Crystal & Symmetry & Method & Result \\
\hline
Cs$_{6}$Te$_{2}$Se & Immm, no. 71 & r2SCAN+rVV10 & nearest neighbours (Cs–Se) 3.64 Å; nearest neighbours (Cs–Te) 3.81 Å \\
C$_{14}$H$_{12}$O$_{8}$SZn & P2/c, no. 13 & HSE06 hybrid DFT & calculated band gap 4.37 eV \\